DFT results

r2SCAN+rVV10 gives PtBrCl in R3̄m, no. 166 a mass per unit volume of 6.85 g/cm^3, an E_compound − E_competing phases of 32 meV atom⁻¹ and an E_coh per atom of 3.40 eV per atom. DFT (r2SCAN) gives CaY₂Te₄ in P2/m, no. 10 a mass per unit volume of 4.95 g/cm^3, an E_compound − E_competing phases of 11 meV atom⁻¹ and an E_coh per atom of 4.53 eV per atom. DFT (r2SCAN) gives lithium calcium germanate (Li₂CaGeO₄) in I4̄2m, no. 121 a mass per unit volume of 3.66 g/cm^3, an E_compound − E_competing phases of -15 meV atom⁻¹ and an E_coh per atom of 5.01 eV per atom. DFT (r2SCAN) predicts that Cs₂Mo₃As₃ in P6̄m2, no. 187 has a mass per unit volume of 5.68 g/cm^3, an E_compound − E_competing phases of -28 meV atom⁻¹, an E_coh per atom of 3.80 eV per atom and a D(EF) of 0.37 per eV per atom. DFT (r2SCAN) gives NaV₁₁Ga₈C₄ in C2, no. 5 (no spin) a mass per unit volume of 6.68 g/cm^3, an E_coh per atom of 4.72 eV per atom and a D(EF) of 0.536 per eV per atom. r2SCAN+U predicts that FeAlF5 in Immm has a mass per unit volume of 3.57 g/cm^3 and an E_compound − E_competing phases of 16 meV atom⁻¹. r2SCAN+rVV10 predicts that cesium peroxide (Cs₂O₂) in Immm, no. 71 has a mass per unit volume of 4.86 g/cm^3, an E_compound − E_competing phases of -84 meV atom⁻¹ and an E_coh per atom of 3.04 eV per atom. Experiment gives it a density of 4.74 g/cm³ (powder, X-ray density). DFT (r2SCAN) gives Dy₄Se₇ in P4̄m2, no. 115 a mass per unit volume of 7.59 g/cm^3, an E_compound − E_competing phases of 48 meV atom⁻¹ and a D(EF) of 0.09 per eV per atom.